Crystal & Symmetry & Case & Method & Result \\
\hline
AsI3 & R-3 & - & r2SCAN+rVV10 & mass-specific isochoric heat capacity at 298 K 0.215 J/g·K \\
Ga(SO4)F & P-1, No. 2 & at T = 600 K & r2SCAN & phonon thermal conductivity (κ_ph) 2.3 W/(m K); isotopically pure lattice thermal conductivity 2.3 W/(m K); lattice thermal conductivity including grain-boundary scattering (100 nm grains) 2.1 W/(m K); phonon thermal diffusivity 0.73 mm²/s; isochoric heat capacity Cv 3.12 MJ/(m³ K); heat-capacity-weighted anharmonic linewidth-to-frequency ratio in percent 4.4 \\